DFT results

SevenNet-l3i5 (machine-learned potential) run on TaMoCo10 in R-3 finished: K0 = 207 GPa
TM run on AgFeSnSe4 in Imma finished: electronic density of states near the Fermi level (within about 0.4 eV) = 0.409 states/eV per atom, spin polarization P close to the Fermi level = -39.68 %, largest local magnetic moment (spin contribution) = 0.976 μB
HSE06 hybrid DFT run on SrVNiAs2 in I-4m2 (remark: doubtful: it includes the strain energy of another functional's geometry) finished: E_f = -0.89 eV/atom
GGA-PBEsol run on Pt7Ge3Si in P-6m2 finished: volume per atom = 15.6 A^3/atom